When BaBe2ZnB2O6F2 in P-3 is calculated with HSE06, the volume is 10.2 Å³ per atom.

We ran PBEsol on Co6CdCu2Si3 in Cmmm and found that its volume is 11.1 Å³ per atom.